Simulation summary

With r²SCAN with a full core hole, we obtain for an O atom (neighbours Ga at 1.83 Å (which has 4 O), Ga at 1.96 Å (6 O), In at 2.16 Å (6 O)) in amorphous In-Ga oxide (In:Ga = 2:1) (defect-free, quenched sample 2, 1 eV broadening, energy scale calibrated to ZnO's measured peak) (remark: not checked against measurements; a learned potential made the glass) a peak cross-section of the O K-edge absorption (1st of 3 peaks) of 1.29 Mb, a peak cross-section of the O K-edge absorption (2nd of 3 peaks) of 0.78 Mb and a peak cross-section of the O K-edge absorption (3rd of 3 peaks) of 0.72 Mb.
Calculations on a surface O atom (bonded to Si; 2.8 Å below the adsorbate-free surface's top heavy atom) beside adsorbed atomic F on OH-terminated α-cristobalite SiO₂(101) bearing 4.9 single Si–OH groups per square nanometer (at a coverage of 0.61/nm²) with HSE06 ΔSCF on r²SCAN+rVV10 geometries (remark: its lab check passed, but had no case like this; at best metastable, as a reacted form is lower; a bond of the surface opens; less sure, as electrons probably drifted into a level that the hole pulls down; about the mean of a spin-split line) yield a core-level O 1s binding energy (from the vacuum level of the adsorbate-free surface, calibrated to one measured line) of 537.30 eV and a core-level O 1s binding-energy shift (relative to the substrate's own line) of -0.65 eV.
Calculations on a Zr atom (bonded to 4 Cl, and to 2 As and Ga of the surface) of intact adsorbed ZrCl4 on clean GaAs(110) (at a coverage of 0.74/nm²) with PBEsol ΔSCF on r²SCAN+rVV10 geometries (remark: its lab check passed, but had no case like this; its calibration, in a metal, may not carry over; less sure, as electrons probably drifted into a level that the hole pulls down; less sure for a transition metal in a compound) yield a core-level Zr 3d5/2 binding energy (from the vacuum level of the adsorbate-free surface, calibrated to one measured line) of 186.61 eV.
With optB88-vdW//rev-vdW-DF2, we obtain for SiHI₂* dissociation into SiI₂* and H* on Si-terminated Mo₃Si(110) with 14.8 preadsorbed F atoms per nm² (lateral cell area: 1.35 nm²) (remark: the same calculation in rev-vdW-DF2 missed its lab check on clean surfaces' barriers; the layer has a lower arrangement that the search missed; the surface itself rearranges; the layer rearranges into a higher form than its reference, and a lower one may exist; may include a further rebuilding of the surface) an energy of the transition state less that on the clean surface, both relative to the gas of 1.48 eV.
With optB86b-vdW on r²SCAN geometries, we obtain for vacancy-assisted Sc migration in titanium disilicide [Cmcm, #63] (substituting for Ti, with an Ti vacancy partner, cell setting a < c < b) (remark: not checked against measurements) a solute-vacancy binding energy (positive if they attract) of 0.03 eV.
Calculations on a Ga atom (with a share of the trapped electrons; neighbours O at 1.94, 1.95, 1.99 and 2.14 Å; nearest metal Ga at 2.44 Å; 1.71 Å from the defect) at an O vacancy with one H 3.0 Å away (charge -1; as H on metal; the missing O was bonded to 3 Ga; the metals nearest to the vacant site are Ga at 1.4 Å, Ga at 1.7 Å, Ga at 2.2 Å, Ga at 3.5 Å and Ga at 3.5 Å) in amorphous In-Ga oxide (In:Ga = 1:5) with r²SCAN (remark: a learned potential made the glass; metals trap two of the electrons, and in HSE06 such forms are almost never as stable as charge +1; includes a lasting rearrangement of the glass) yield a gain of s electrons in the atom's sphere (relative to the same atom without the defect) of 0.07.
With HSE06 on r²SCAN geometries, we obtain for an O atom (bonded to 4 In at 2.11 to 2.27 Å) in amorphous In₂O₃ (a-In₂O₃) (quenched, defect-free, sample ID 7) (remark: such values missed their lab check; a learned potential made the glass; the sign means little, as η is near 1) a quadrupole coupling C_Q of ¹⁷O of 2.54 MHz.
With rev-vdW-DF2, we obtain for COOH on Me-amd-precovered Ru(0001) (3.1 Me-amd/nm²) (1.59 nm² cell, Me-amd: N,N'-dimethylacetamidinate) a shortest bond from adsorbate O to surface Ru of 2.20 Å, a shortest bond from adsorbate C to surface Ru of 2.00 Å, a longest O-C bond length within the adsorbate of 1.37 Å and a O-H bond length within the adsorbate of 0.98 Å.
Calculations on the surface step Hf(NH)F₂* + H* → Hf(NH)F* + HF* on the Hf/N-terminated (100) face of HfN with r²SCAN+rVV10//rev-vdW-DF2 (remark: the same calculation in rev-vdW-DF2 missed its lab check; freeing the products takes more than this barrier; a lower minimum lies just before the saddle; a reactant or product has no intact minimum) yield an activation barrier from the separately adsorbed reactants of 3.03 eV.
Calculations on a Zn atom (bonded to 4 O; 3.95 Å from the defect) at interstitial H (charge -1; as H on metal; nearest metals Zn at 1.7 Å, Zn at 1.8 Å, Zn at 2.3 Å, Zn at 2.4 Å and Zn at 2.7 Å) in amorphous Ga-Zn oxide (Ga:Zn = 1:1) with LAK on r²SCAN geometries (remark: such values missed their lab check; a learned potential made the glass; usually not the lowest form at this charge; includes a lasting rearrangement of the glass) yield a quadrupole coupling C_Q of ⁶⁷Zn of 22.2 MHz.
Calculations on a pair made of Cl incorporated on the O sublattice and Y incorporated on the Zr sublattice (ClO–YZr) in baddeleyite (zirconia) (charge -1, spin 1/2, on the O site with 3 Zr at a mean 2.09 Å, about C1 symmetry, nucleus: Zr with 7 O at 2.06 to 2.29 Å, 5.56 Å from the atom with the most spin) with PBEsol on HSE06 geometries yield a net spin on the atom (in its Voronoi cell) of 0.008 electrons.
Calculations on gaseous Hf(OMe)4(SMe2) (name: (dimethyl sulfide)tetramethoxohafnium) with ωB97X-D3(BJ) yield a shortest Hf-O distance (center to ligand) of 1.938 Å, a longest Hf-O distance (center to ligand) of 1.983 Å, a Hf-S distance of 2.800 Å, a smallest O-Hf-O angle of 100 degrees, a largest O-Hf-O angle of 120 degrees and a smallest O-Hf-S angle of 78 degrees.
With RPBE on r²SCAN geometries, we obtain for one impact of a neutral 25 eV O atom on clean (-111) surface of monoclinic HfO₂ (incidence along the normal, b = 1.69 Å to O at the top and b = 0.10 Å to Hf at depth 0.9 Å below the top, aimed 0.1 Å from the highest Hf atom, slab at 0 K, when the force on the projectile is greatest) (remark: not checked against measurements; one trajectory, not a mean) a potential energy (relative to the slab at rest and the projectile far away) of 22.91 eV.
With GGA-PBEsol, we obtain for Ru on the W site at the coincidence interface between tetragonal WSi₂(110) and Ta-terminated TaN(0001) in the WC structure (Γ = 1/0.71 atoms/nm², 4:9 interface supercell, twisted by 0.2°, TaN lattice strained 3.1% and 2.3%) (remark: not checked against measurements; an idealized interface, with no sites tried inside the TaN) a segregation energy from a substitutional site in bulk WSi2 (negative if bound) (most stable site) of -1.60 eV.
With LAK on r²SCAN geometries, we obtain for a Ga atom (bonded to 5 O; 3.74 Å from the defect) at interstitial H (charge +1; as a hydroxyl; nearest metals Ga at 2.5 Å, Ga at 2.5 Å, Ga at 2.8 Å, Zn at 3.1 Å and Zn at 3.3 Å) in amorphous Ga-Zn-O with Ga:Zn = 5:1 (remark: such values missed their lab check; a learned potential made the glass) a quadrupole coupling C_Q of ⁷¹Ga of -21.7 MHz.
Calculations on a pair made of a substitutional Te atom and a substitutional Zn atom (TeSi–ZnSi) in silicon (charge +1, spin 1/2, about Cs symmetry, nucleus: Zn with 3 Si at 2.32 to 2.39 Å and 1 Te at 2.69 Å, part of the defect, 2.39 Å from the atom with the most spin) with DD-PBE0 on HSE06 geometries (remark: probably depends on the cell's size; the isotropic part lacks core polarization) yield an isotropic ⁶⁷Zn hyperfine coupling a of -13.3 MHz and an axial ⁶⁷Zn hyperfine coupling b (A∥ = a + 2b) of 8.08 MHz.
Calculations on an O atom (bonded to 1 In and 2 Zn; 3.09 Å from the defect) at an O vacancy holding one H (charge -1; as H on metal; the missing O was bonded to 1 In, 1 Ga and 2 Zn; nearest metals In at 2.0 Å, Zn at 2.0 Å, Zn at 2.1 Å, Ga at 2.2 Å and Zn at 3.4 Å) in a-InGaZnO (In:Ga:Zn = 1:1:2) with LAK on r²SCAN geometries (remark: such values missed their lab check; a learned potential made the glass; metals trap two of the electrons, and in HSE06 such forms are almost never as stable as charge +1) yield a quadrupole coupling C_Q of ¹⁷O of 3.31 MHz.
Calculations on wurtzite GaN alloyed with Be and Zr at 25% and 25% of the cation sites, respectively (zero stress, single Ga₂₄Be₁₂Zr₁₂N₄₈ SQS, homogeneous polarization switching via the nonpolar h-BN-like phase) with r²SCAN+rVV10 yield a volume per cation site (at the transition state) of 22.52 Å³, a c/a ratio (at the transition state) of 1.423 and a calculated band gap (at the transition state) of 1.24 eV.
With harmonic transition-state theory on r²SCAN+rVV10//rev-vdW-DF2, we obtain for the reaction H2O2* + O* → OOH* + OH* on Mo(110) precovered with 10.7 O per nm² (1.12 nm² cell) (remark: the same calculation in rev-vdW-DF2 missed its lab check on clean surfaces' barriers; a bond is so stretched that an adsorbate may be little more than its pieces; a pose with a barely broken bond is lower; includes a transfer of charge that depends on the cell, and is probably overstated; an adsorbed state may be short-lived; the layer has a lower arrangement that the search missed; the layer rearranges into a higher form than its reference, and a lower one may exist; only an estimate, as no saddle converged) a log10 of the backward rate constant in s⁻¹ (300 °C, per site at unit coverages) of 3.1.
Calculations on the reaction Ir(CH2CHCHCH2)(Cp)* → Ir(Cp)* + CH2CHCHCH2* on Ir(111) precovered with 5.6 NH per nm² (1.61 nm² cell) with harmonic transition-state theory on optB88-vdW//rev-vdW-DF2 (remark: the same calculation in rev-vdW-DF2 missed its lab check on clean surfaces' barriers; the layer rearranges into a lower form than its reference; the layer has a lower arrangement that the search missed; counts from the reactant's rearranged layer; the top may be too high, as its layer is in a higher form than the reactant's; the search may have missed a lower arrangement of the layer; DFT didn't follow the whole path; may be too fast, as any rise to the separated fragments isn't counted) yield a log10 of the forward rate constant in s⁻¹ (200 °C) of -10.4, a log10 of the forward rate constant in s⁻¹ (300 °C) of -6.2 and a log10 of the forward rate constant in s⁻¹ (400 °C) of -3.2.
Calculations on brittle cleavage along a (100) sheet of Ni solutes occupying Ti lattice sites in titanium nitride [Fm-3m, #225] (areal density of Ni 2.79 per nm² (1 every 4 planar primitive cells), neutral cell, cut across a 2.12 Å interlayer gap, mixed Ti/N termination on each face) with r²SCAN yield a traction (at a rigid opening of 2.2 Å) of 2.74 GPa.
Calculations on the gas-phase ion-pair formation e⁻ + ScCp2Br → ScCp2⁺ + Br⁻ + e⁻ with ωB97M-V//ωB97X-D3(BJ) (remark: not checked against measurements) yield a thermochemical threshold energy at 0 K of 6.22 eV.
With HSE06 on r²SCAN geometries, we obtain for an O atom (bonded to 3 Ga at 1.81 to 2.16 Å) in amorphous Ga-Zn-O with Ga:Zn = 2:1 (quenched, defect-free, sample ID 8) (remark: such values missed their lab check; a learned potential made the glass) a quadrupole coupling C_Q of ¹⁷O of 5.01 MHz.
Calculations on a pair made of Be incorporated on the B sublattice and a N vacancy (BeB–VN) in h-boron nitride (at the measured lattice, charge 0, atom: N with 2 B at 1.40 to 1.42 Å and 1 Be at 1.56 Å, 1.6 Å from the defect) with PBEsol ΔSCF on r²SCAN geometries (remark: such values missed their lab check) yield a core-level N 1s binding-energy shift (relative to the perfect crystal) of -1.32 eV.